According to DFT-r2SCAN, CdSiH6 (space group No. 148) has a calculated band-gap energy of 0.00 eV.

According to DFT-HSE06, Y2OsPt3Si4 (space group P-4m2) (+2.4% biaxial strain in the (001) plane) has a calculated band-gap energy of 0.00 eV.

At the SG4 level, Cu2ZnGa2S5 (space group No. 8) shows a calculated band-gap energy of 0.49 eV.

According to DFT-HSE06, Zr4Ti4Ag3Au (space group No. 107) has a calculated band-gap energy of 0.00 eV.

In experiments on unstrained SiC (33R, R3m), the band gap is 3.0 eV (4.2 K). At the DFT-HSE06 level, 33R-SiC (space group R3m) (+1.2% biaxial strain in the (10-10) plane) shows a calculated band-gap energy of 2.75 eV.

According to DFT-HSE06, Sr2Cu2CoO2S2 (space group No. 139) has a calculated band-gap energy of 0.00 eV.

At the DFT-r2SCAN level, PtPdPb4 (space group P4/mmm) shows a calculated band-gap energy of 0.00 eV.

According to DFT-PBEsol, Ni2SSe (space group No. 65) has a calculated band-gap energy of 0.00 eV.

According to OFR2, Fe6B3N2 (space group No. 166) (at 6 gigapascals) (remark: doubtful) has a calculated band-gap energy of 0.00 eV.

At the r²SCAN+SOC level, U2Mo (space group No. 139) shows a calculated band-gap energy of 0.00 eV.

At the vdW-DF-cx level, LuNi3Si2 (space group No. 191) shows a calculated band-gap energy of 0.00 eV.

According to DFT-HSE06, TaIrCo4 (space group F-43m) has a calculated band-gap energy of 0.00 eV.

According to HSE03, Mn3Fe3Pt2Ni2 (space group No. 99) (at 6 gigapascals) has a calculated band-gap energy of 0.00 eV.

At the PBEsol+DMFT level, Li2MnSiSe4 (space group No. 121) (biaxially strained by +2.25% in the (001) plane) shows a calculated band-gap energy of 2.90 eV.

According to DFT-r2SCAN, AuTaS3 (space group Cmcm) (at 12 GPa) has a calculated band-gap energy of 0.00 eV.

At the MS1 level, MnNi6Sn (space group No. 123) shows a calculated band-gap energy of 0.00 eV.

According to HSE12s, CsLaS2 (space group P63/mmc) has a calculated band-gap energy of 3.36 eV.

According to DFT-HSE06, RbAuF4 (space group No. 123) has a calculated band-gap energy of 0.00 eV.

At the DFT-PBEsol level, Y4CoCuS2 (space group No. 38) shows a calculated band-gap energy of 0.00 eV.

At the DFT (LDA) level, C16H11BrO (space group No. 14) (at 0.5 gigapascals) shows a calculated band-gap energy of 1.90 eV.

At the DFT-HSE06 level, ZnNbVO6 (space group Cm) shows a calculated band-gap energy of 3.99 eV.

According to DFT-r2SCAN, Ti2Au2Al3Ga (space group No. 69) has a calculated band-gap energy of 0.00 eV.

According to rVV10, Si7C5Ge2 (space group No. 160) (at 4 gigapascals) has a calculated band-gap energy of 0.00 eV.

According to DFT-r2SCAN, InAu2Sb (space group P4/mmm) (+1% uniaxial strain along [100], other dimensions held) has a calculated band-gap energy of 0.00 eV.